At the DD-r2SCAN level, a vacancy of Zr in HfZrO4 in Pc (net spin 0 μB at charge 0 and 1 μB at charge -1) (remark: the same atoms are lower as another defect; a lower electronic state was found; such values missed their lab check) shows a vertical optical emission energy, conduction band to defect, charge 0 before capture of 0.30 eV.

According to r2SCAN+rVV10, P21/c HfO<sub>2</sub> with 6.25% of the cations replaced by Be, charge-balanced by O vacancies at 3.12% site concentration (cell and ions relaxed to zero stress, single Hf<sub>30</sub>Be<sub>2</sub>O<sub>62</sub> SQS cell) has a density of 9.641 g/cm^3 and an effective polar phonon frequency of 356 cm⁻¹.